## B2FeNi (I-4m2, tetragonal), (100)-oriented surface, thickness t = 4.4 Å
DFT-PBE results
surface energy: 2.82 J m⁻²